First-principles data

HISS predicts that Oᵢ–Hᵢ in monoclinic HfO₂ (No. 14) (net magnetization 0 μB (q = +1), 1 μB (q = 0), metastable geometry for q = 0) (remark: a lower electronic state was found; one charge is never the lowest (negative U); from an extrapolated curve; such values missed their lab check) has a Franck–Condon shift dFC in charge state 0, from the geometry of charge state +1 of 4.36 eV and a Huang–Rhys S of the final charge state 0 after a vertical transition at the geometry of charge state +1 of 120. DD-RSH-CAM predicts that a Cd(Si) center in diamond cubic Si (No. 227) (remark: unreliable, as a larger cell changes the relaxation energy greatly) has a reorganization energy for hole capture by the q = -1 defect of 0.09 eV. r2SCAN gives an As(O) center in α-Al₂O₃ (No. 167) (net magnetization 0 μB (q = +3), 1 μB (q = +2), metastable geometry for q = +3) (remark: it has rearranged away from the named sites; one charge is never the lowest (negative U); such values missed their lab check) a Franck–Condon shift dFC in charge state +3, from the geometry of charge state +2 of 1.75 eV, a Huang–Rhys S of the final charge state +3 after a vertical transition at the geometry of charge state +2 of 39, an effective vibrational energy ħΩ of the charge +3 state along the +3/+2 configuration coordinate of 39 meV, a Franck–Condon shift dFC in charge state +2, from the geometry of charge state +3 of 2.22 eV, a Huang–Rhys S of the final charge state +2 after a vertical transition at the geometry of charge state +3 of 58 and an effective vibrational energy ħΩ of the charge +2 state along the +3/+2 configuration coordinate of 33 meV. DD-r²SCAN gives Va(In)–Ga(Zn) in ZnGaInO₄ (No. 10) (cation-ordered structure, In site coordinated by 6 O, average distance 2.19 Å, total magnetic moment 1 μB for q = -1 and 0 μB for q = -2) (remark: such values missed their lab check) a Franck–Condon shift dFC in charge state -1, from the geometry of charge state -2 of 1.18 eV, a Huang–Rhys S of the final charge state -1 after a vertical transition at the geometry of charge state -2 of 37, an effective vibrational energy ħΩ of the charge -1 state along the -1/-2 configuration coordinate of 28 meV, a Franck–Condon shift dFC in charge state -2, from the geometry of charge state -1 of 1.30 eV, a Huang–Rhys S of the final charge state -2 after a vertical transition at the geometry of charge state -1 of 35 and an effective vibrational energy ħΩ of the charge -2 state along the -1/-2 configuration coordinate of 33 meV. DD-r²SCAN gives As on N's site next to F on N's site in wurtzite GaN (P63mc) (net spin 0 μB at charge +2 and 1 μB at charge +1, in a metastable form at charge +2) (remark: one charge is never the lowest (negative U); from an extrapolated curve; such values missed their lab check) a Franck–Condon shift dFC in charge state +1, from the geometry of charge state +2 of 1.37 eV. HSE06 gives Zn on Hf's site in HfZrO4 (Pc) (net spin 0 μB at charge 0 and 1 μB at charge -1) (remark: one charge is never the lowest (negative U); from an extrapolated curve; such values missed their lab check) a Franck–Condon shift dFC in charge state 0, from the geometry of charge state -1 of 2.85 eV and a Franck–Condon shift dFC in charge state -1, from the geometry of charge state 0 of 4.34 eV. DD-r²SCAN gives a Co(Sn) center in rutile SnO₂ (net magnetization 1 μB (q = 0), 2 μB (q = -1), metastable geometry for q = -1) (remark: a lower electronic state was found; such values missed their lab check) a Franck–Condon shift dFC in charge state 0, from the geometry of charge state -1 of 0.84 eV, a Huang–Rhys S of the final charge state 0 after a vertical transition at the geometry of charge state -1 of 15, an effective vibrational energy ħΩ of the charge 0 state along the 0/-1 configuration coordinate of 47 meV, a Franck–Condon shift dFC in charge state -1, from the geometry of charge state 0 of 0.99 eV, a Huang–Rhys S of the final charge state -1 after a vertical transition at the geometry of charge state 0 of 18 and an effective vibrational energy ħΩ of the charge -1 state along the 0/-1 configuration coordinate of 50 meV. HISS predicts that Ti on Al's site in wurtzite AlN (P63mc) (net spin 0 μB at charge +1 and 1 μB at charge 0) (remark: such values missed their lab check) has a Franck–Condon shift dFC in charge state +1, from the geometry of charge state 0 of 0.96 eV, a Huang–Rhys S of the final charge state +1 after a vertical transition at the geometry of charge state 0 of 11, an effective vibrational energy ħΩ of the charge +1 state along the +1/0 configuration coordinate of 81 meV, a Franck–Condon shift dFC in charge state 0, from the geometry of charge state +1 of 0.96 eV, a Huang–Rhys S of the final charge state 0 after a vertical transition at the geometry of charge state +1 of 12 and an effective vibrational energy ħΩ of the charge 0 state along the +1/0 configuration coordinate of 75 meV. r2SCAN gives a Rh(Ti) center in tetragonal TiSrO₃ (μ_tot(q = 0) = 1 μB, μ_tot(q = -1) = 0 μB) (remark: depends on the cell's size; may include a distortion of the host itself; such values missed their lab check) a Franck–Condon shift dFC in charge state 0, from the geometry of charge state -1 of 0.68 eV, a Huang–Rhys S of the final charge state 0 after a vertical transition at the geometry of charge state -1 of 13, an effective vibrational energy ħΩ of the charge 0 state along the 0/-1 configuration coordinate of 38 meV, a Franck–Condon shift dFC in charge state -1, from the geometry of charge state 0 of 0.70 eV, a Huang–Rhys S of the final charge state -1 after a vertical transition at the geometry of charge state 0 of 13 and an effective vibrational energy ħΩ of the charge -1 state along the 0/-1 configuration coordinate of 40 meV. DD-r²SCAN predicts that interstitial O in hexagonal La2O3 (P-3m1) (net spin 0 μB at charge 0 and 1 μB at charge -1, in a metastable form at charge 0) (remark: a lower electronic state was found; one charge is never the lowest (negative U); from an extrapolated curve; such values missed their lab check) has a Franck–Condon shift dFC in charge state -1, from the geometry of charge state 0 of 4.47 eV. DD-r²SCAN gives a Hg(Ge) center in rutile GeO₂ (No. 136) (μ_tot(q = +2) = 0 μB, μ_tot(q = +1) = 1 μB) (remark: such values missed their lab check) a Franck–Condon shift dFC in charge state +2, from the geometry of charge state +1 of 0.85 eV, a Huang–Rhys S of the final charge state +2 after a vertical transition at the geometry of charge state +1 of 12, an effective vibrational energy ħΩ of the charge +2 state along the +2/+1 configuration coordinate of 60 meV, a Franck–Condon shift dFC in charge state +1, from the geometry of charge state +2 of 0.96 eV, a Huang–Rhys S of the final charge state +1 after a vertical transition at the geometry of charge state +2 of 14 and an effective vibrational energy ħΩ of the charge +1 state along the +2/+1 configuration coordinate of 64 meV. DD-r²SCAN gives Mg(Si)–Ge(Si) in 4H-SiC (No. 186) (hk configuration on Si sites, total magnetic moment 1 μ_B for q = -1 and 0 μ_B for q = -2) (remark: the pair isn't bound at some charges; such values missed their lab check) a Franck–Condon shift dFC in charge state -1, from the geometry of charge state -2 of 0.35 eV, a Huang–Rhys S of the final charge state -1 after a vertical transition at the geometry of charge state -2 of 5.4, an effective vibrational energy ħΩ of the charge -1 state along the -1/-2 configuration coordinate of 57 meV, a Franck–Condon shift dFC in charge state -2, from the geometry of charge state -1 of 0.42 eV, a Huang–Rhys S of the final charge state -2 after a vertical transition at the geometry of charge state -1 of 6.0 and an effective vibrational energy ħΩ of the charge -2 state along the -1/-2 configuration coordinate of 63 meV. HISS predicts that Va(N)–C(N) in β-Si₃N₄ (N sites: CN = 3 to Si, d_avg = 1.73 Å, and CN = 3 to Si, d_avg = 1.74 Å, M = 1 μB (q = -1), 0 μB (q = -2), metastable at q = -2) (remark: the pair isn't bound at some charges; such values missed their lab check) has a Franck–Condon shift dFC in charge state -1, from the geometry of charge state -2 of 1.24 eV, a Huang–Rhys S of the final charge state -1 after a vertical transition at the geometry of charge state -2 of 29, an effective vibrational energy ħΩ of the charge -1 state along the -1/-2 configuration coordinate of 37 meV, a Franck–Condon shift dFC in charge state -2, from the geometry of charge state -1 of 1.20 eV, a Huang–Rhys S of the final charge state -2 after a vertical transition at the geometry of charge state -1 of 25 and an effective vibrational energy ħΩ of the charge -2 state along the -1/-2 configuration coordinate of 42 meV. r2SCAN gives Cuᵢ–B(Si) in low quartz (SiO₂) (net magnetization 1 μB (q = -1), 0 μB (q = -2), metastable geometry for q = -1) (remark: it has rearranged away from the named sites; one charge is never the lowest (negative U); such values missed their lab check) a Franck–Condon shift dFC in charge state -1, from the geometry of charge state -2 of 1.08 eV, a Huang–Rhys S of the final charge state -1 after a vertical transition at the geometry of charge state -2 of 40, an effective vibrational energy ħΩ of the charge -1 state along the -1/-2 configuration coordinate of 20 meV, a Franck–Condon shift dFC in charge state -2, from the geometry of charge state -1 of 1.08 eV, a Huang–Rhys S of the final charge state -2 after a vertical transition at the geometry of charge state -1 of 39 and an effective vibrational energy ħΩ of the charge -2 state along the -1/-2 configuration coordinate of 21 meV. r2SCAN gives a Pd(Ga) center in monoclinic Ga₂O₃ (on Ga bonded to 6 O at 2.00 Å on average, magnetization 0 μB per cell at charge +1 and 1 μB per cell at charge 0) (remark: such values missed their lab check) a Franck–Condon shift dFC in charge state +1, from the geometry of charge state 0 of 1.06 eV, a Huang–Rhys S of the final charge state +1 after a vertical transition at the geometry of charge state 0 of 20, an effective vibrational energy ħΩ of the charge +1 state along the +1/0 configuration coordinate of 48 meV, a Franck–Condon shift dFC in charge state 0, from the geometry of charge state +1 of 1.09 eV, a Huang–Rhys S of the final charge state 0 after a vertical transition at the geometry of charge state +1 of 23 and an effective vibrational energy ħΩ of the charge 0 state along the +1/0 configuration coordinate of 42 meV. r2SCAN gives Hᵢ–Ge(C) in C (No. 227) (net magnetization 1 μB (q = 0), 0 μB (q = -1), metastable geometry for q = 0) (remark: the pair isn't bound at some charges; such values missed their lab check) a Franck–Condon shift dFC in charge state 0, from the geometry of charge state -1 of 0.13 eV, a Huang–Rhys S of the final charge state 0 after a vertical transition at the geometry of charge state -1 of 1.6, an effective vibrational energy ħΩ of the charge 0 state along the 0/-1 configuration coordinate of 78 meV, a Franck–Condon shift dFC in charge state -1, from the geometry of charge state 0 of 0.14 eV, a Huang–Rhys S of the final charge state -1 after a vertical transition at the geometry of charge state 0 of 1.7 and an effective vibrational energy ħΩ of the charge -1 state along the 0/-1 configuration coordinate of 81 meV. HISS predicts that C(Ge)–Bi(Ge) in diamond-cubic Ge (μ_tot(q = 0) = 1 μB, μ_tot(q = -1) = 0 μB) (remark: such values missed their lab check) has a Franck–Condon shift dFC in charge state 0, from the geometry of charge state -1 of 0.15 eV, a Huang–Rhys S of the final charge state 0 after a vertical transition at the geometry of charge state -1 of 7.1, an effective vibrational energy ħΩ of the charge 0 state along the 0/-1 configuration coordinate of 21 meV, a Franck–Condon shift dFC in charge state -1, from the geometry of charge state 0 of 0.12 eV, a Huang–Rhys S of the final charge state -1 after a vertical transition at the geometry of charge state 0 of 5.9 and an effective vibrational energy ħΩ of the charge -1 state along the 0/-1 configuration coordinate of 21 meV. HSE06 gives a Pd(Cd) center in zinc blende CdTe (μ_tot(q = 0) = 2 μB, μ_tot(q = -1) = 1 μB) (remark: such values missed their lab check) a Franck–Condon shift dFC in charge state 0, from the geometry of charge state -1 of 0.19 eV, a Huang–Rhys S of the final charge state 0 after a vertical transition at the geometry of charge state -1 of 23, an effective vibrational energy ħΩ of the charge 0 state along the 0/-1 configuration coordinate of 7 meV, a Franck–Condon shift dFC in charge state -1, from the geometry of charge state 0 of 0.20 eV, a Huang–Rhys S of the final charge state -1 after a vertical transition at the geometry of charge state 0 of 23 and an effective vibrational energy ħΩ of the charge -1 state along the 0/-1 configuration coordinate of 7 meV. HSE06 gives Oᵢ–Hᵢ in cubic In₂O₃ (net magnetization 1 μB (q = +2), 0 μB (q = +1), metastable geometry for q = +1) (remark: the pair isn't bound at some charges; from an extrapolated curve; such values missed their lab check) a Franck–Condon shift dFC in charge state +2, from the geometry of charge state +1 of 1.18 eV and a Huang–Rhys S of the final charge state +2 after a vertical transition at the geometry of charge state +1 of 33. HISS gives interstitial N in monoclinic ZrO2 (P21/c) (net spin 0 μB at charge +5 and 1 μB at charge +4, in a metastable form at charge +5) (remark: a lower electronic state was found; one charge is never the lowest (negative U); an unsure charge correction; such values missed their lab check) a Franck–Condon shift dFC in charge state +5, from the geometry of charge state +4 of 1.83 eV, a Huang–Rhys S of the final charge state +5 after a vertical transition at the geometry of charge state +4 of 34, an effective vibrational energy ħΩ of the charge +5 state along the +5/+4 configuration coordinate of 50 meV, a Franck–Condon shift dFC in charge state +4, from the geometry of charge state +5 of 1.65 eV, a Huang–Rhys S of the final charge state +4 after a vertical transition at the geometry of charge state +5 of 31 and an effective vibrational energy ħΩ of the charge +4 state along the +5/+4 configuration coordinate of 50 meV. HSE06 gives Hᵢ–Va(Ga) in cubic GaAs (μ_tot(q = 0) = 2 μB, μ_tot(q = -1) = 1 μB) (remark: the spin is unsure; from an extrapolated curve; such values missed their lab check) a Franck–Condon shift dFC in charge state 0, from the geometry of charge state -1 of 0.15 eV and a Huang–Rhys S of the final charge state 0 after a vertical transition at the geometry of charge state -1 of 13. HISS predicts that a Ni(Y) center in cubic Y₂O₃ (on Y bonded to 6 O at 2.28 Å on average, magnetization 1 μB per cell at charge 0 and 2 μB per cell at charge -1) (remark: such values missed their lab check) has a Franck–Condon shift dFC in charge state 0, from the geometry of charge state -1 of 1.18 eV, a Huang–Rhys S of the final charge state 0 after a vertical transition at the geometry of charge state -1 of 28, an effective vibrational energy ħΩ of the charge 0 state along the 0/-1 configuration coordinate of 38 meV, a Franck–Condon shift dFC in charge state -1, from the geometry of charge state 0 of 1.64 eV, a Huang–Rhys S of the final charge state -1 after a vertical transition at the geometry of charge state 0 of 45 and an effective vibrational energy ħΩ of the charge -1 state along the 0/-1 configuration coordinate of 33 meV. HSE06 predicts that a Fᵢ center in α-CaF₂ (μ_tot(q = +1) = 0 μB, μ_tot(q = 0) = 1 μB) (remark: the spin is unsure; may be a broken-symmetry spin state; such values missed their lab check) has a Franck–Condon shift dFC in charge state +1, from the geometry of charge state 0 of 1.50 eV and a Franck–Condon shift dFC in charge state 0, from the geometry of charge state +1 of 2.78 eV. HSE06 gives a Fe(Mg) center in MgO (No. 225) (μ_tot(q = +1) = 5 μB, μ_tot(q = 0) = 4 μB) (remark: such values missed their lab check) a Franck–Condon shift dFC in charge state +1, from the geometry of charge state 0 of 1.21 eV, a Huang–Rhys S of the final charge state +1 after a vertical transition at the geometry of charge state 0 of 15, an effective vibrational energy ħΩ of the charge +1 state along the +1/0 configuration coordinate of 75 meV, a Franck–Condon shift dFC in charge state 0, from the geometry of charge state +1 of 1.24 eV, a Huang–Rhys S of the final charge state 0 after a vertical transition at the geometry of charge state +1 of 16 and an effective vibrational energy ħΩ of the charge 0 state along the +1/0 configuration coordinate of 74 meV.